Simulation summary

compound & space group & system & theory & remark & ionization energy [eV] & experiment \\
\hline
PbK2SSe(010) surface & P21/m & 10.8 Å thick film & r2SCAN meta-GGA & - & 4.13 & - \\
Rb2TeBr6(101) surface & I4/m & 6.2 Å thick film & r2SCAN meta-GGA & - & 6.32 & - \\
ZnLiKTe2(100) surface & I-4m2 & 13.0 Å thick film & DFT (PBEsol) & - & 4.29 & - \\
TiNiLa2O6(010) surface & P21/c & 5.5 Å thick film & r2SCAN meta-GGA & - & 4.84 & - \\
Sc2PtSn & P21/m & (010) surface, 4.4 Å film & HSE06 hybrid DFT & - & 3.88 & - \\
Ca2SiO4(001) surface & C2/c & 8.9 Å thick film & HSE06 hybrid DFT & - & 7.52 & - \\
Rb4FrH5(100) surface & Immm & 4.2 Å thick film & DFT (PBEsol) & - & 3.16 & - \\
BiSrLi(100) surface & Pnma & 16.2 Å thick film & r2SCAN+D4 & - & 3.79 & - \\
AlZnPS & - & (11-20)-oriented film, ≈13-Å-thick layer with the outermost P substituted by N, indices in the ordered crystal's lattice basis & DFT (PBEsol) & - & 5.40 & - \\
GdKTe4(100) surface & P4/nbm & 13.5 Å thick film & r2SCAN meta-GGA & - & 4.92 & - \\
Zn2BeTe3(100) surface & Imm2 & 10.4 Å thick film & MS0 & - & 5.39 & - \\
Mg2STe & R3m & (11-20) surface, 10.6 Å film & mTASK & - & 5.85 & - \\
HgSr2AsSb(100) surface & Cmc21 & 4.6 Å thick film & r2SCAN meta-GGA & - & 3.46 & - \\
TlRbCsSb(010) surface & Imm2 & 6.2 Å thick film & HSEsol & - & 1.58 & - \\
ZnFrAs(11-20) surface & P-6m2 & 10.6 Å thick film & r2SCAN meta-GGA & - & 3.26 & - \\
Ca2CdBi2 & Cmc21 & (100) surface, 9.5 Å film & vdW-DF3-opt1 & - & 4.18 & - \\
VTlCs2Se4(001) surface & I-42m & 11.5 Å thick film & DFT-LDA & - & 4.77 & - \\
β-AlAgO2(100) surface & - & 10.7 Å thick film & HISS+SOC & - & 6.51 & - \\
Bi2S2Te & R-3m & nanosheet, 1 layer thick & HSE06+D3 & - & 6.61 & - \\
LaFI2 & - & nanosheet & r2SCAN meta-GGA & - & 6.82 & - \\
RbSbF3Br(010) surface & P-1 & 20.4 Å thick film & r2SCAN meta-GGA & - & 6.14 & - \\
Pt2SnTiSe8 & Cm & nanosheet, 3L & r2SCAN meta-GGA & doubtful: the reference from which the result counts may be unsound & 5.54 & - \\
CdTe(010) surface & Pbca & 18.4 Å thick film & DFT (PBEsol) & - & 5.33 & CdTe (F-43m): ionisation energy 5.9 eV (photoemission threshold) \\
BiCuBaTe3(010) surface & P21/m & 13.2 Å thick film & r2SCAN meta-GGA & - & 4.40 & - \\
In2Al2BAs5 & R3m & (11-20) surface, 4.0 Å film & r2SCAN meta-GGA & - & 5.44 & - \\
tetragonal NbYO4(101) surface & - & 4.7 Å thick film & vdW-DF2 & - & 6.17 & - \\
Hg2CdSe2Te(100) surface & Cmc21 & 6.6 Å thick film & HISS & - & 6.28 & - \\
Zn5S4Se & I-4m2 & (100) surface, 3.8 Å film & PBEsol+D3(BJ) & - & 6.03 & - \\
LiCl(11-20) surface & P63/mmc & 10.6 Å thick film & PBEsol+D3(BJ) & - & 7.87 & - \\
MoW2SiC4(11-20) surface & P3m1 & 4.7 Å thick film & HSE06 hybrid DFT & doubtful: this k-mesh is coarse for a metal & 4.85 & - \\
beta-CuI & P-3m1 & nanosheet, 2L & HISS+SOC & - & 5.67 & CuI (F-43m): ionisation energy 5.2 eV \\
BaTiV2O8 & P-3m1 & (10-10) surface, 14.3 Å film & r2SCAN+D3(BJ) & - & 8.02 & - \\